Calculated properties

CsPbTlCl6 [No. 149] by r2SCAN meta-GGA => electron effective mass 1.87 m0
HfZrAsP [P-3m1], (11-20) surface, 5.5 Å film by DFT (PBEsol) => surface formation energy 1.9 J m-2
TaSn2S3Se3 [No. 156], Te at the Se position (Te(Se)) (site 1 of 3), 1 out of 12 by HSE06+D3(BJ) => energy of substitution 0.9 eV
low quartz (silicon(IV) oxide), (0001) slab, d_slab = 7.3 Å by PBEsol+D3(BJ) => theoretical band gap 3.7 eV; vs lab value: bulk SiO2 (quartz, P3121): band gap 9.0 eV (approximate)
TaFeIr6 [No. 51] by DFT (PBEsol) (remark: not the ground state) => ΔHf -0.3 eV per atom
ZrNiSi [No. 186], (11-20) slab, d_slab = 4.0 Å by DFT (PBEsol) => mean nearest-neighbour distance 2.353 Å, geometric slab thickness excluding atomic radii 2.015 Å, shortest interatomic distance 2.344 Å
ThIrBi [No. 216], (110) slab, d_slab = 9.6 Å by DFT (PBEsol) => valence band maximum below the vacuum level 3.5 eV
Sr2Sn3O8 [No. 12], (110) slab, d_slab = 11.1 Å by HSE06 hybrid DFT => mean nearest-neighbour distance 2.085 Å, geometric slab thickness excluding atomic radii 9.548 Å, shortest interatomic distance 1.913 Å
La2Pt3Sn [No. 194], neutral Pt vacancy (V(Pt)) (next to 3 Pt), 36-atom cell, μi = μi(pure element) by DFT (PBEsol) => formation energy 1.4 eV
γ-magnesium orthogermanate, Sr at the Mg position (Sr(Mg)), 1 out of 8 by PBE0 => theoretical largest energy gap near the Fermi level 5.285 eV, theoretical ε(lowest unoccupied) − ε(highest occupied) 5.285 eV; vs lab value: Mg2GeO4 (spinel, Fd-3m): optical gap 5.1 eV (film, spectroscopic ellipsometry)
Sb4SeTe5, neutral Sb vacancy (next to 2 Se and 4 Te) in a sheet, 20-atom cell by AM05 => E_vac − EF 4.2 eV
MgLa2 [No. 63] by r2SCAN meta-GGA => V/N 34 A^3/atom
AuAg4 [No. 87], (110) slab, d_slab = 4.5 Å by DFT (PBEsol) => surface formation energy 1.2 J m-2
theta-aluminum(III) oxide, (100) slab, d_slab = 17.2 Å by r2SCAN meta-GGA => valence band maximum below the vacuum level 7.1 eV
KSc2F7 [No. 65], Ti at the Sc position (Ti(Sc)), x_Ti = 25% by HSE06 hybrid DFT => theoretical largest energy gap near the Fermi level 4.184 eV, theoretical ε(lowest unoccupied) − ε(highest occupied) 3.299 eV, net spin magnetic moment per cell 1 μB, largest atomic spin magnetic moment 0.912 μB
SnGe3 [C2], (100) surface, 16.7 Å film, hydrogen-capped by r2SCAN meta-GGA => E_vac − E_CBM 3.8 eV
In3Al5P6Sb2 [No. 8], neutral Al vacancy (V(Al)) (site 5 of 5), 48-atom cell, μi = μi(pure element) by r²SCAN+D4+SOC (remark: doubtful: it includes the strain energy of another functional's geometry) => formation energy 4.8 eV
SrRu2O6 [No. 162], Si at the O position (Si(O)), x_Si = 5.56% by DFT-LDA (remark: doubtful: a missing or small moment may come from starting with too little spin, or none) => net spin magnetic moment per cell 0.002 μB, largest atomic spin magnetic moment 0.007 μB
ordered GaP0.625Sb0.375 [No. 146], neutral P vacancy (V(P)) (site 1 of 3), 32-atom cell, μi = μi(pure element) by MACE-MPA-0 (machine-learned potential) => formation energy 1.1 eV
Ti2NbPd [No. 123], (110) slab, d_slab = 11.2 Å by DFT (PBEsol) => surface formation energy 2.2 J m-2
ZnSiSbAs [No. 24] by DFT-LDA => theoretical band gap 0.4 eV
FePt2Ni8 [C2/m] by DFT (PBEsol) => incompressibility 235 GPa
Mg4ZnCdO6 [Pm] by HSE06 hybrid DFT => theoretical band gap 3.8 eV
Nb2PdAl3 [P63/mmc], (10-10) surface, 4.5 Å film by r2SCAN meta-GGA => surface formation energy 2.2 J m-2
Zr3NbTe8 [No. 166], Al at the Nb position (Al(Nb)), 1 out of 4 by HSE06+D3(BJ) => density of states N(E) averaged over approximately EF ± 0.4 eV 0.320 states/eV per atom
Hg2MgZn3SSe5 [No. 8] by HSE06 hybrid DFT => average distance from Zn to its 4 nearest neighbors 2.482 Å, average distance from Mg to its 4 nearest neighbors 2.532 Å
ScZr3Ru4 [R-3m], (10-10) surface, 3.9 Å film by DFT (PBEsol) => surface formation energy 2.5 J m-2
TiMoCoAl [F-43m] by DFT-LDA => density of states N(E) averaged over approximately EF ± 0.4 eV 1.425 states/eV per atom, electron spin polarization in an energy window around EF 1.88 %, largest atomic spin magnetic moment 0.845 μB
AgZnGaS3 [No. 1] by DFT (PBEsol) (remark: doubtful: it relaxed to a cell whose proportions differ from the given one's by over 8%) => median optical transition energy E_med 5.261 eV
orthorhombic silicon(IV) sulfide [No. 72], Pt at the Si position (Pt(Si)), 1 out of 16 by HSE06+D3 => theoretical largest energy gap near the Fermi level 1.927 eV, theoretical ε(lowest unoccupied) − ε(highest occupied) 1.927 eV
Ga3AlBAs5 [No. 44] by sX-LDA => theoretical band gap 1.0 eV
Ba3Ti2S7 [No. 139], neutral Ba vacancy (V(Ba)) (12-fold site), 24-atom cell, μi = μi(pure element) by PET-MAD-S 1.6 (machine-learned potential) (remark: doubtful: the cell's symmetry or starting geometry may have kept it from a lower structure) => formation energy 7.4 eV